DFT results

According to PET-MAD-S 1.6 (machine-learned potential), palladium on the platinum site (site 3 of 3) in La4Pt3Cu (No. 25) (substitution level 1/12) has a ΔE_sub of 0.9 eV.